Computed values

Formula & Space group & Functional & Theoretical band gap [eV] \\
\hline
Nb3Al2 & No. 127 & r²SCAN+rVV10 & 0.00 \\